| compound | space group | functional | remark | heat of formation [eV atom⁻¹] |
|---|---|---|---|---|
| Zr₂Si₃C₅ | P3m1, trigonal | SCAN | - | -0.15 |
| PbSbO₃ | Fm-3m, cubic | DFT (PBE) | doubtful: it includes the strain energy of another functional's geometry | -1.11 |
| HfTi₃Si₄ | Pmmm, orthorhombic | DFT (PBE) | doubtful: it includes the strain energy of another functional's geometry | -0.49 |
| YZn₅ | P6/mmm, hexagonal | DFT (PBEsol) | - | -0.31 |
| Co2PtNi | Cmmm | DFT (PBEsol) | - | -0.02 |
| Sr3Hf2SnO9 | P-3m1 | DFT-LDA | doubtful: it includes the strain energy of another functional's geometry | -3.35 |
| TiYAl₂O₆ | I-42m, tetragonal | DFT (PBE) | doubtful: it includes the strain energy of another functional's geometry | -2.91 |
| Bi5Sb3Te12 | Pm | PET-OMAD-S (machine-learned potential) | - | -0.15 |